Calculated properties

formula, system, theory, remark, result
"ClF3 on the Si(100)-(2×1):H surface, one H on every dimer atom", 0.85 intact molecules per nm², r²SCAN+rVV10, "not checked against measurements; at best metastable, as a reacted form is lower in r2SCAN+rVV10", adsorption energy E_ads (negative = exothermic) -0.44 eV
adsorbed cyclo[C(CH3)(SiI2)CHCHCHCH] on the Si-terminated PtSi(011) surface (axes b < a < c), -, RPBE//rev-vdW-DF2, the same calculation in rev-vdW-DF2 missed its lab check, "energy of formation from CH4(g), SiH4(g), HI(g) and H2(g) 5.49 eV"